First-principles data

Within r2SCAN meta-GGA, c-BN(110) with a Pd overlayer is found to have an interface energy of 3.31 J/m².
InP(110) with a Mo<sub>3</sub>Ga overlayer was studied in r2SCAN meta-GGA, where its interface energy equals 1.28 J/m².
Ga<sub>2</sub>AsP(001) with an IrSi overlayer was studied in r2SCAN meta-GGA, where its interface energy equals 1.53 J/m².
Within r2SCAN meta-GGA, ZnO(0001) with a TiCu overlayer is found to have an interface energy of -3.31 J/m².
Pt3In on In2AsP(001) was studied in r2SCAN meta-GGA, where its interface energy equals 0.14 J/m².
β-Ga<sub>2</sub>O<sub>3</sub>(100) with a Sc<sub>3</sub>CoC<sub>4</sub> overlayer was studied in r2SCAN meta-GGA, where its interface energy equals -4.18 J/m².
Within r2SCAN meta-GGA, TiAl on Ga2AsSb(001) is found to have an interface energy of 0.33 J/m².
Within r2SCAN meta-GGA, InGaP<sub>2</sub>(110) with a Nb<sub>3</sub>Ga overlayer is found to have an interface energy of 0.33 J/m².